Formula; Symmetry; Case; Method; Substitutional energy [eV]
ZrTiPd2Cu2In2; P-4m2, no. 115; cadmium substitutional on indium (Cd(In)) (14-fold site), 1 in 8; PET-OMat-S (machine-learned potential); 0.48